formula & symmetry & experimental value & theory & remark & result \\
\hline
triclinic Ba7LaMnNb15O48 & P1 & - & r²SCAN & - & bulk modulus B0 102 GPa \\
triclinic MnW7O24 & P-1 & - & r2SCAN+U & the magnetic order is undecided & magnetic moment per atom 0.03 Bohr magnetons per atom \\
tetragonal NaSr2YOs4Si4 & P4/mmm & - & r²SCAN & - & G 37 GPa; Young's modulus of elasticity 87 GPa \\
orthorhombic BiMnSbSeS3 & Cmc2_1 & - & r2SCAN+rVV10 & - & ΔHf -0.57 eV atom⁻¹ \\
monoclinic Ag2Nb3O7F3 & P2_1 & - & G0W0@r2SCAN & - & theoretical fundamental band gap from G₀W₀ 3.25 eV \\
triclinic Ni4V9O27 & P-1 & - & r2SCAN+U & - & density 4.31 g/cm^3; decomposition energy (negative if stable) 32 meV atom⁻¹ \\
trigonal Mg3Si2Te6 & P-31c & - & DD-r2SCANH with spin-orbit coupling & - & theoretical bandgap energy 2.19 eV \\
B1 hafnium nitride & - & density 13.7 g/cm³ (cubic, approximate), cohesive energy 371 kcal/mol & r²SCAN & - & density 13.80 g/cm^3; decomposition energy (negative if stable) 39 meV atom⁻¹; cohesive energy per atom 7.45 eV atom⁻¹; DOS(EF) 0.30 per eV per atom \\